formula; space group; case; functional; remark; formation enthalpy [eV/atom]; measured
TaW2Ga; Ama2; -; DFT-PBEsol; -; -0.05; -
MgS; P63mc; relaxed from P63mc; DFT-PBEsol; -; -1.41; MgS (Fm-3m): formation enthalpy -346 kJ/mol (298.15 K)
ordered Zr0.5Ti1.5Si; Fmm2; -; DFT-PBEsol; -; -0.73; -
WMoCo; P3m1; -; mBEEF; doubtful: it includes the strain energy of another functional's geometry; 0.32; -
TeSe; P1; -; DFT-r2SCAN; doubtful: it relaxed to a cell whose proportions differ from the given one's by over 8%; -0.01; -
Sr2Ag2CoO2Se2; I4/mmm; -; DFT-r2SCAN; doubtful: it includes the strain energy of another functional's geometry; -1.46; -
InNi8CuSn2; P3m1; -; mBEEF; doubtful: it includes the strain energy of another functional's geometry; -0.08; -
Ta3MgN; Cmcm; -; MACE-MPA-0 (machine-learned potential); -; -0.31; -